First-principles data

With ωB97M-V//ωB97X-D3(BJ), we obtain for the gas-phase dissociation AlCl2(NC4H8)⁺ → AlCl(NC4H8)⁺ + Cl (ligand: pyrrolidino) (remark: not checked against measurements) a 0 K dissociation energy of 3.95 eV.
With ωB97M-V//ωB97X-D3(BJ), we obtain for the gas-phase dissociation SiMe3(NH2)⁺ → SiMe2(NH2)⁺ + CH3 (remark: not checked against measurements) a 0 K dissociation energy of 0.74 eV.
With ωB97M-V//ωB97X-D3(BJ), we obtain for the gas-phase dissociation AlMe2Cl⁻ → AlMeCl⁻ + CH3 (remark: not checked against measurements) a 0 K dissociation energy of 2.25 eV.
Calculations on the gas-phase dissociation Ru(dmbd)(CO)2⁺ → Ru(CO)2⁺ + dmbd (dmbd: 2,3-dimethylbutadiene) with ωB97M-V//ωB97X-D3(BJ) (remark: not checked against measurements) yield a 0 K dissociation energy of 3.25 eV.
Calculations on the gas-phase dissociation GaMe2(NHtBu)⁻ → GaMe(NHtBu) + CH3⁻ with ωB97M-V//ωB97X-D3(BJ) (remark: not checked against measurements; the ion is at best metastable) yield a 0 K dissociation energy of 2.96 eV.
With ωB97M-V//ωB97X-D3(BJ), we obtain for anion dissociation (CFBr3⁻ → CFBr2⁻ + Br, gas phase) (remark: not checked against measurements) a 0 K dissociation energy of 1.46 eV.
Calculations on YOBr⁺ → YO⁺ + Br (gas phase) with ωB97M-V//ωB97X-D3(BJ) (remark: not checked against measurements) yield a 0 K dissociation energy of 1.27 eV.
Calculations on the gas-phase dissociation BCl2(NMe2)⁻ → BCl(NMe2) + Cl⁻ with ωB97M-V//ωB97X-D3(BJ) (remark: not checked against measurements; the ion is at best metastable; a dipole-bound anion wouldn't show in this basis) yield a 0 K dissociation energy of 0.97 eV.
Calculations on the dissociation of HCl⁺ into Cl and H⁺ in the gas phase with ωB97M-V//ωB97X-D3(BJ) (remark: not checked against measurements) yield a 0 K dissociation energy of 5.21 eV.
Calculations on anion dissociation (RhCl(NH2)⁻ → Rh(NH2)⁻ + Cl, gas phase) with ωB97M-V//ωB97X-D3(BJ) (remark: not checked against measurements; spin-contaminated) yield a 0 K dissociation energy of 5.10 eV.
Calculations on O⁺ elimination from PtO(OH)2⁺ in vacuum to yield Pt(OH)2 with ωB97M-V//ωB97X-D3(BJ) (remark: not checked against measurements; a ground state's spin is unsure) yield a 0 K dissociation energy of 7.14 eV.
With ωB97M-V//ωB97X-D3(BJ), we obtain for anion dissociation (LaHCl2⁻ → LaCl2⁻ + H, gas phase) (remark: not checked against measurements) a 0 K dissociation energy of 2.87 eV.
With ωB97M-V//ωB97X-D3(BJ), we obtain for the gas-phase dissociation SiH2(OSiMe3)⁻ → SiH(OSiMe3)⁻ + H (remark: not checked against measurements) a 0 K dissociation energy of 3.25 eV.
Calculations on the gas-phase dissociation ZrCl3(Me-amd)⁺ → ZrCl2(Me-amd) + Cl⁺ (Me-amd: N,N'-dimethylacetamidinato) with ωB97M-V//ωB97X-D3(BJ) (remark: not checked against measurements) yield a 0 K dissociation energy of 9.49 eV.
With ωB97M-V//ωB97X-D3(BJ), we obtain for GaCl(NH2)2⁻(g) → GaCl(NH2)⁻(g) + NH2(g) (remark: not checked against measurements) a 0 K dissociation energy of 1.83 eV.
Calculations on the gas-phase dissociation Si(iPr)Cl2⁺ → SiCl2 + iPr⁺ with ωB97M-V//ωB97X-D3(BJ) (remark: not checked against measurements) yield a 0 K dissociation energy of 1.88 eV.